Simulation summary

Formula	Space group	System	Method	Remark	Result
LaScPt₂Ga₂	P3̄m1, No. 164	-	r2SCAN meta-GGA	-	resistivity from phonons at 300 K (in the basal plane) 34.76 μΩ cm; resistivity from phonons at 300 K (along c) 40.33 μΩ cm; electron-phonon coupling constant λ 0.521; electrons' mean free path at 300 K 4.617 nm
LaFBrI	R3m, No. 160	-	PET-MAD-S 1.6+D3(BJ) (machine-learned potential)	-	formation energy -3.06 eV per atom
Ga₃AlP₂Sb₂	R3m, No. 160	-	DFT-LDA	-	volume 23.8 Å³ per atom
CSi₃	P3̄m1, No. 164	-	DFT-LDA	without LO-TO splitting	highest zone-center phonon 739 cm⁻¹
LiSeAsS	Pm, No. 6	-	DFT (PBEsol)	-	lowest optical phonon at the zone centre (negative if imaginary) 97.50 cm⁻¹
WCu₂	P6/mmm, No. 191	-	DFT (PBEsol)	-	formation energy 0.35 eV per atom
GaAl₄As₄Bi	I4̄m2, No. 119	-	mBJ	-	theoretical smallest direct gap 1.184 eV
Mg₃Te₂S	Cc, No. 9	ε_biax = -0.75% in the (001) plane	r2SCAN meta-GGA	-	energy relative to the unstrained cell 0.852 meV/atom; mean in-plane stress, positive in tension -0.620 GPa